SG4 run on orthorhombic TaW₂ (Cmcm, #63), in the unit cell of TaNb₂ finished: electronic density of states near the Fermi level (within about 0.2 eV) = 0.483 states/eV per atom
PET-OMAD-S (machine-learned potential) run on tetragonal ordered Mg₀.₅Hg₀.₅S (P4̄m2, #115) finished: C44 = 23.93 GPa, VRH Poisson's ratio = 0.371, longitudinal wave speed cL in a polycrystal = 3.946 km/s, shear sound speed (polycrystalline) = 1.786 km/s, Debye characteristic temperature from elastic data = 208.4 K
optB88-vdW run on orthorhombic BaAg₂SiS₄ (I222, #23) finished: volume per atom = 23.6 Å^3/atom
PET-OMat-S (machine-learned potential) run on tetragonal LuNi₂Si₂ (I4/mmm, #139) (remark: without LO-TO splitting) finished: maximum zone-center phonon frequency (no LO-TO splitting) = 435 cm⁻¹
PET-MAD-S 1.6 (machine-learned potential) run on BaHfF6 (R-3m) finished: C44 = 16.26 GPa, VRH Poisson's ratio = 0.317, longitudinal wave speed cL in a polycrystal = 3.918 km/s, shear sound speed (polycrystalline) = 2.030 km/s, Debye characteristic temperature from elastic data = 271.9 K
DFT-PBEsol run on K2Ti2F4Br3Cl (I4mm) finished: net magnetization = 0.17 μB/atom
HSE06+D3(BJ) run on rhombohedral BiGaO₃ (R3̄, #148) finished: C13 = 30.65 GPa, C33 = 32.80 GPa, C44 = 28.29 GPa, VRH Poisson's ratio = 0.235, longitudinal wave speed cL in a polycrystal = 3.688 km/s, shear sound speed (polycrystalline) = 2.170 km/s
rSCAN run on orthorhombic ordered Cd₀.₂₅Hg₀.₅Zn₀.₂₅Te (Amm2, #38) (remark: doubtful: it includes the strain energy of another functional's geometry) finished: ΔEf = -0.38 eV per atom
DFT-HSE06 run on hexagonal HfWCS (P6̄m2, #187) finished: calculated energy gap = 0.00 eV
N12 run on rhombohedral ordered In₀.₈Al₀.₂As₀.₈Sb₀.₂ (R3m, #160) finished: volume per atom = 28.2 Å^3/atom
MACE-MPA-0 (machine-learned potential) run on tetragonal KSe₈ (I4/mmm, #139) finished: Hill-averaged shear modulus GH = 2.15 GPa, VRH-averaged elastic modulus E = 6.21 GPa, VRH Poisson's ratio = 0.441, longitudinal wave speed cL in a polycrystal = 2.437 km/s, shear sound speed (polycrystalline) = 0.791 km/s, Debye characteristic temperature from elastic data = 81.21 K
DFT-PBEsol run on orthorhombic CaLaSi₂ (Pmc2₁, #26) (remark: without LO-TO splitting) finished: maximum zone-center phonon frequency (no LO-TO splitting) = 346 cm⁻¹